Simulation summary

Task: estimate the harmonic transition-state theory on RPBE//rev-vdW-DF2 result for Ru(CH2CHCHCH2)(ads) → Ru(CH2CHCCH2)(ads) + H(ads) on the Ru(10-15) surface.
Answer: log10 of the forward rate constant in s⁻¹ (200 °C) 3.7, log10 of the forward rate constant in s⁻¹ (300 °C) 5.3, log10 of the forward rate constant in s⁻¹ (400 °C) 6.5 and log10 of the backward rate constant in s⁻¹ (300 °C, per site at unit coverages) 6.5